First-principles data

YAG (Y3Al5O12) (Ia-3d), Sn on Y's site, with the pure elements as reservoirs by r2SCAN with HSE06 band edges (remark: not checked against measurements) -> formation energy with Fermi level in mid gap 6.70 eV, most stable charge with Fermi level in mid gap 1 e
ordered In0.125Al0.875N (No. 8), magnesium incorporated on the indium sublattice (Mg_In), ordered compound, μ_i set to the pure elements by HSE (remark: not checked against measurements) -> formation energy with Fermi level in mid gap -1.46 eV, most stable charge with Fermi level in mid gap -1 e, formation energy with Fermi level at valence band top (charge 0) 0.16 eV, formation energy with Fermi level at valence band top (charge -1) 0.81 eV
polar orthorhombic ZrO2, interstitial platinum atom (Pt_i), chemical potentials referenced to the elemental phases by r2SCAN with HSE06 band edges (remark: a lower state may be missing; not checked against measurements) -> formation energy with Fermi level in mid gap 5.86 eV, most stable charge with Fermi level in mid gap 2 e
ordered Ga0.125Al0.875N (No. 8), carbon incorporated on the nitrogen sublattice (C_N), ordered alloy, Wyckoff position 2a, neighbors: 3 Al + 1 Ga, mean distance 1.91 Å, elemental reservoirs by r2SCAN with HSE06 band edges (remark: not checked against measurements) -> formation energy with Fermi level in mid gap 3.98 eV, most stable charge with Fermi level in mid gap -1 e
romarchite (SnO), bromine incorporated on the oxygen sublattice (Br_O), chemical potentials referenced to the elemental phases by rev-vdW-DF2 with HSE06 band edges (remark: an unsure finite-size correction; not converged with the cell's size; not checked against measurements) -> formation energy with Fermi level in mid gap 4.71 eV, most stable charge with Fermi level in mid gap 1 e
cristobalite-like GeSe2 (No. 122), interstitial boron atom (B_i), chemical potentials referenced to the elemental phases by rev-vdW-DF2 with HSE06 band edges (remark: a lower state may be missing; the guest may have taken a host atom's site; not checked against measurements) -> formation energy with Fermi level in mid gap 1.45 eV, most stable charge with Fermi level in mid gap 1 e
cubic BAs (F-43m), Na on B's site, with the pure elements as reservoirs by HSE (remark: not converged with the cell's size; not checked against measurements) -> formation energy with Fermi level in mid gap 5.05 eV, most stable charge with Fermi level in mid gap 0.00 e, formation energy with Fermi level at valence band top (charge 0) 5.05 eV
Al7BN8 (No. 8), yttrium incorporated on the boron sublattice (Y_B), ordered compound, μ_i set to the pure elements by HSE (remark: a hybrid suits this metal reservoir poorly; not checked against measurements) -> formation energy with Fermi level in mid gap -2.26 eV, most stable charge with Fermi level in mid gap 0.00 e, formation energy with Fermi level at valence band top (charge 0) -2.26 eV
hexagonal BN, interstitial ruthenium atom (Ru_i), chemical potentials referenced to the elemental phases by r2SCAN+rVV10 with HSE06 band edges (remark: a lower state may be missing; not checked against measurements) -> formation energy with Fermi level in mid gap 4.90 eV, most stable charge with Fermi level in mid gap 0.00 e
wurtzite AlN (P63mc), Sn on Al's site, with the pure elements as reservoirs by HSE (remark: not checked against measurements) -> formation energy with Fermi level in mid gap 4.28 eV, most stable charge with Fermi level in mid gap 1 e, formation energy with Fermi level at valence band top (charge +1) 1.49 eV, formation energy with Fermi level at valence band top (charge -1) 10.49 eV
diamond-cubic Ge (Fd-3m), Zn on Ge's site, with the pure elements as reservoirs by rev-vdW-DF2 with HSE06 band edges (remark: an unsure finite-size correction; not checked against measurements) -> formation energy with Fermi level in mid gap 0.59 eV, most stable charge with Fermi level in mid gap -2 e
WO3 (No. 14), phosphorus incorporated on the tungsten sublattice (P_W), chemical potentials referenced to the elemental phases by r2SCAN with HSE06 band edges (remark: not checked against measurements) -> formation energy with Fermi level in mid gap 3.78 eV, most stable charge with Fermi level in mid gap 2 e
rhombohedral TiBaO3 (No. 160), interstitial argon atom (Ar_i), chemical potentials referenced to the elemental phases by HSE (remark: a lower state may be missing; the guest may have taken a host atom's site; not checked against measurements) -> formation energy with Fermi level in mid gap 7.20 eV, most stable charge with Fermi level in mid gap 2 e, formation energy with Fermi level at valence band top (charge +3) 2.06 eV, formation energy with Fermi level at valence band top (charge +2) 2.92 eV, formation energy with Fermi level at valence band top (charge 0) 7.96 eV
ZnO, bromine incorporated on the oxygen sublattice (Br_O), chemical potentials referenced to the elemental phases by HSE (remark: not checked against measurements) -> formation energy with Fermi level in mid gap 1.74 eV, most stable charge with Fermi level in mid gap 1 e, formation energy with Fermi level at valence band top (charge +1) 0.46 eV
2H-WSe2 (P63/mmc), Ce on W's site, with the pure elements as reservoirs by r2SCAN+rVV10 with HSE06 band edges (remark: not checked against measurements) -> formation energy with Fermi level in mid gap -0.46 eV, most stable charge with Fermi level in mid gap -1 e
monoclinic As2Se3 (No. 14), bromine incorporated on the selenium sublattice (Br_Se), at the 4e position coordinated by 2 As atoms, mean bond length 2.43 Å, using elemental reservoirs by HSE (remark: not checked against measurements) -> formation energy with Fermi level in mid gap 0.51 eV, most stable charge with Fermi level in mid gap 1 e, formation energy with Fermi level at valence band top (charge +1) -0.52 eV, formation energy with Fermi level at valence band top (charge 0) 0.58 eV, formation energy with Fermi level at valence band top (charge -1) 1.95 eV
HfO2 (No. 29), yttrium incorporated on the hafnium sublattice (Y_Hf), chemical potentials referenced to the elemental phases by r2SCAN with HSE06 band edges (remark: not checked against measurements) -> formation energy with Fermi level in mid gap 0.50 eV, most stable charge with Fermi level in mid gap -1 e
ordered Hf0.5Zr0.5O2 (No. 65), cobalt incorporated on the zirconium sublattice (Co_Zr), chemical potentials referenced to the elemental phases by rev-vdW-DF2 with HSE06 band edges (remark: not checked against measurements) -> formation energy with Fermi level in mid gap 8.30 eV, most stable charge with Fermi level in mid gap -2 e
β-Si3N4, tin incorporated on the silicon sublattice (Sn_Si), chemical potentials referenced to the elemental phases by HSE (remark: not checked against measurements) -> formation energy with Fermi level in mid gap 4.43 eV, most stable charge with Fermi level in mid gap 0.00 e, formation energy with Fermi level at valence band top (charge 0) 4.43 eV, formation energy with Fermi level at valence band top (charge -2) 12.98 eV
MgO, interstitial zinc atom (Zn_i), chemical potentials referenced to the elemental phases by rev-vdW-DF2 with HSE06 band edges (remark: a lower state may be missing; not checked against measurements) -> formation energy with Fermi level in mid gap 7.30 eV, most stable charge with Fermi level in mid gap 2 e
ordered GeSe0.75S0.25 (No. 2), carbon incorporated on the germanium sublattice (C_Ge), ordered alloy, 2i site 3-fold coordinated by Se, average bond length 2.55 Å, elemental reservoirs by HSE (remark: not checked against measurements) -> formation energy with Fermi level in mid gap 4.16 eV, most stable charge with Fermi level in mid gap 0.00 e, formation energy with Fermi level at valence band top (charge +2) 3.34 eV, formation energy with Fermi level at valence band top (charge +1) 3.49 eV, formation energy with Fermi level at valence band top (charge 0) 4.16 eV
sellaite (MgF2), tantalum incorporated on the magnesium sublattice (Ta_Mg), chemical potentials referenced to the elemental phases by r2SCAN with HSE06 band edges (remark: an unsure finite-size correction; not checked against measurements) -> formation energy with Fermi level in mid gap 3.99 eV, most stable charge with Fermi level in mid gap 2 e
zinc-blende InP (F-43m), interstitial F, with the pure elements as reservoirs by HSE (remark: a lower state may be missing; not checked against measurements) -> formation energy with Fermi level in mid gap -2.12 eV, most stable charge with Fermi level in mid gap -1 e, formation energy with Fermi level at valence band top (charge +1) -2.04 eV, formation energy with Fermi level at valence band top (charge -1) -1.42 eV
C (Fd-3m), vanadium (V, which isn't a vacancy) on C's site, with the pure elements as reservoirs by rev-vdW-DF2 with HSE06 band edges (remark: not converged with the cell's size; not checked against measurements) -> formation energy with Fermi level in mid gap 8.91 eV, most stable charge with Fermi level in mid gap 0.00 e
rhombohedral Bi2Te3 (R-3m), Cl on Te's site, on the 3a site with 6 Bi neighbours at a mean 3.27 Å, with the pure elements as reservoirs by HSE (remark: not checked against measurements) -> formation energy with Fermi level in mid gap -0.88 eV, most stable charge with Fermi level in mid gap 1 e, formation energy with Fermi level at valence band top (charge +1) -1.30 eV
GeAsSe (Pnna), interstitial Ru, with the pure elements as reservoirs by HSE (remark: a lower state may be missing; a hybrid suits this metal reservoir poorly; not checked against measurements) -> formation energy with Fermi level in mid gap 1.57 eV, most stable charge with Fermi level in mid gap 0.00 e, formation energy with Fermi level at valence band top (charge +2) -0.02 eV, formation energy with Fermi level at valence band top (charge +1) 0.69 eV, formation energy with Fermi level at valence band top (charge 0) 1.57 eV, formation energy with Fermi level at valence band top (charge -1) 3.28 eV
cubic Y2O3 (Ia-3), interstitial Si, with the pure elements as reservoirs by rev-vdW-DF2 with HSE06 band edges (remark: a lower state may be missing; an unsure finite-size correction; not checked against measurements) -> formation energy with Fermi level in mid gap 1.24 eV, most stable charge with Fermi level in mid gap 4 e
ZnSe, phosphorus incorporated on the zinc sublattice (P_Zn), at the chemical-potential limit giving the lowest formation energy, Δμ(P) = 0 eV, Δμ(Zn) = -1.5 eV (elemental references) by r2SCAN with HSE06 band edges (remark: not checked against measurements) -> formation energy with Fermi level in mid gap 2.14 eV
hexagonal La2O3, scandium incorporated on the lanthanum sublattice (Sc_La), chemical potentials referenced to the elemental phases by r2SCAN with HSE06 band edges (remark: not checked against measurements) -> formation energy with Fermi level in mid gap 0.39 eV, most stable charge with Fermi level in mid gap 0.00 e
ordered InAs0.25P0.75 (No. 215), nitrogen incorporated on the phosphorus sublattice (N_P), ordered compound, μ_i set to the pure elements by rev-vdW-DF2 with HSE06 band edges (remark: not checked against measurements) -> formation energy with Fermi level in mid gap 1.06 eV, most stable charge with Fermi level in mid gap 0.00 e
Al3YN4 (No. 8), tungsten incorporated on the aluminum sublattice (W_Al), ordered alloy, Wyckoff position 2a, coordinated by 4 N at an average distance of 1.96 Å, chemical potentials referenced to the elemental phases by r2SCAN with HSE06 band edges (remark: not checked against measurements) -> formation energy with Fermi level in mid gap 2.83 eV, most stable charge with Fermi level in mid gap 2 e
Zn2SnO4 (P4122), Ag on Sn's site, with the pure elements as reservoirs by HSE (remark: not checked against measurements) -> formation energy with Fermi level in mid gap 7.12 eV, most stable charge with Fermi level in mid gap -1 e, formation energy with Fermi level at valence band top (charge +1) 6.18 eV, formation energy with Fermi level at valence band top (charge 0) 7.17 eV, formation energy with Fermi level at valence band top (charge -1) 8.78 eV, formation energy with Fermi level at valence band top (charge -2) 11.46 eV